Computed values

crystal  symmetry  functional  result
+0.43% strained GaP with Mg doping of 1.2 × 10¹⁶ cm⁻³  -  effective-mass theory with HSE06 parameters and dopant level, in ionisation statistics  dopant freeze-out temperature 114 K
Ca3In2O6  #12  r²SCAN  mean atomic volume 14 Å³ per atom